First-principles data

| compound | case | functional | remark | result |
|---|---|---|---|---|
| adsorbate-free Ir(111) | band of the symmetric Si-C stretch of CH3 bonded to Si (one mode per cell) at the reacting site before the step SiMe3* → SiMe2* + Me* (earlier: SiMe3(NMe2) dissociates at its bond to NMe2), cell area 1.0 nm² | rev-vdW-DF2 | not checked against measurements | infrared intensity (per cell, field normal to the surface) 7.6 km/mol |
| a-InGaZnO4 with 6.9 surface OH sites per nm² | band of the bend of OH bonded to Ga and In (the lower in wavenumber of 2 such; one mode per cell) at the reacting site after the step O-H* + TiCl4 → O-TiCl3* + HCl, cell area 1.2 nm² | rev-vdW-DF2 | not checked against measurements; one small patch, and a learned potential made the glass; the product may have lower forms | infrared intensity (per cell, field normal to the surface) 3.4 km/mol |
| adsorbate-free Ru(0001) | band of the twist of NH2 bonded to two Ru (one mode per cell) at the reacting site before the step NH2* → NH* + H* (earlier: NH2 is adsorbed alone), cell area 1.0 nm² | r2SCAN+rVV10 | not checked against measurements | infrared intensity (per cell, field normal to the surface) 0.0 km/mol |
| β-Si3N4(0001) functionalized with NH2 at 6.0/nm² and NH at 6.0/nm² | band of the umbrella of CH3 bonded to C (mixed with the wag of CH2 bonded to C and N; one mode per cell) at the reacting site after the step N-Hf(NH2)(NEtMe)2* + NH3 → N-Hf(NH2)2(NEtMe)* + HNEtMe (earlier: Hf(NEtMe)4 binds at N-H and loses NEtMe as HNEtMe, then NH3 replaces the grafted group's NEtMe with NH2, releasing HNEtMe), cell area 1.5 nm² | rev-vdW-DF2 | not checked against measurements; the product may have lower forms | infrared intensity (per cell, field normal to the surface) 0.2 km/mol |
| (101)-oriented alpha-cristobalite SiO2 with 4.9 Q3 Si-OH surface sites per nm² | band of the antisymmetric deformation of SiH3 bonded to O (2 modes per cell) at the reacting site after the step O-H* + SiH3(NiPr2) → O-SiH3* + HNiPr2, cell area 1.6 nm² | DFT (PBEsol) | not checked against measurements; another conformer than in r2SCAN+rVV10; the product may have lower forms | infrared intensity (per cell, field normal to the surface) 76 km/mol |
| H-saturated Si(100)-2×1 (two H per dimer, one on each Si) | band of the wag of H bonded to two B (mixed with the bend of BH bonded to B and Si; wag of BH2 bonded to B; the higher in wavenumber of 2 such; one mode per cell) at the reacting site after the step Si-H* + B2H6 → Si-B2H5* + H2, cell area 1.2 nm² | r2SCAN+rVV10 | not checked against measurements; the product may have lower forms | infrared intensity (per cell, field normal to the surface) 0.1 km/mol |
| hydroxylated (0001) surface of hexagonal La2O3 with 10.0 OH groups per square nanometer | band of the O-H stretch of OH bonded to three La (7 modes per cell), cell area 1.2 nm² | DFT (PBEsol) | not checked against measurements; one of several forms of this termination; rough, from few k-points | infrared intensity (per cell, summed over both in-plane directions) 46 km/mol |
| hydroxylated monoclinic HfO2(-111), with 2.3 terminal OH and 2.3 bridging OH per nm² | band of the O-H stretch of OH bonded to Hf and Zr (one mode per cell) at the reacting site after the step O-H* + ZrCl4 → O-ZrCl3* + HCl, 1.3 nm² cell | DFT (PBEsol) | not checked against measurements; the product may have lower forms | infrared intensity (per cell, field normal to the surface) 0.2 km/mol |
| α-Al2O3(0001) (hydroxylated, bridging OH: 15.3 nm⁻²) | band of the C-C stretch of CH bonded to two C (mixed with the bend of CH bonded to two C; the 2nd highest in wavenumber of 3 such; one mode per cell) at the reacting site after the step O-H* + SiPh(OMe)3 → O-SiPh(OMe)2* + MeOH, cell area 1.4 nm² | DFT (PBEsol) | not checked against measurements; the product may have lower forms; rough, from few k-points | infrared intensity (per cell, summed over both in-plane directions) 0.7 km/mol |
| adsorbate-free Mo(110) | band of the rock of CH3 bonded to three Mo (the higher in wavenumber of 2 such; one mode per cell) at the reacting site after the step AlMe3 → AlMe2* + Me*, cell area 1.1 nm² | r2SCAN+rVV10 | not checked against measurements; the product may have lower forms | infrared intensity (per cell, field normal to the surface) 0.0 km/mol |
| AlN(10-10) surface with each top-layer Al capped by one NH2 and each top-layer N by one H | band of the scissor of NH2 bonded to Al and Hf (one mode per cell) at the reacting site before the step N-H* + N-Hf(NH2)3* → (N)2Hf(NH2)2* + NH3 (earlier: HfCl4 binds at N-H and loses Cl as HCl, then NH3 replaces the grafted group's Cl with NH2, releasing HCl (three times)), cell area 0.9 nm² | DFT (PBEsol) | not checked against measurements; another conformer than in r2SCAN+rVV10 | infrared intensity (per cell, field normal to the surface) 0.3 km/mol |